First-principles data

Calculations on CaTlI3 [Cmcm] with PBEsol, at the ground state's structure yield an estimated depth of Ce³⁺'s 5d level below the conduction band of 1.29 eV.